First-principles data

Formula; Symmetry; Case; Theory; Remark; Result; measured
CoPt3Si4; I4mm; -; MACE-MPA-0 (machine-learned potential); -; compression modulus 203 GPa; -
La2SSe2; P-6m2; -1.2% (10-10) biaxial strain; PBE; -; computed minimum vertical band gap 1.568 eV; -
ordered SrZr0.5Ti0.5O3; P4mm; -; RPBE; doubtful: it includes the strain energy of another functional's geometry; E_form -2.9 eV/atom; -
TiO2; P42/nmc; at the lattice parameters of HfO2; HSEsol; -; computed VBM–CBM gap 3.2 eV; unstrained TiO2 (phase not stated): band gap 3.04 eV
PbS2O5; P21/c; +3% (001) biaxial strain; TPSS; -; computed minimum vertical band gap 3.910 eV; -
Rh2S3; R-3c; P = 1.5 GPa; MACE-MPA-0 (machine-learned potential); without LO-TO splitting; maximum zone-center phonon frequency (no LO-TO splitting) 313 cm^-1; -
Na4SnO4; P-1; +2% uniaxial strain parallel to [001]; PBE; -; "a-axis length 5.924 Å; cell length b 5.934 Å; c lattice constant 9.150 Å; D_calc 3.228 g cm⁻³; mean distance to the closest neighbouring atom 2.154 Å; minimum first-shell distance around O 1.973 Å"; -
KScSiO4; P63; at the lattice parameters of KAlSiO4; WC; -; computed minimum vertical band gap 4.785 eV; -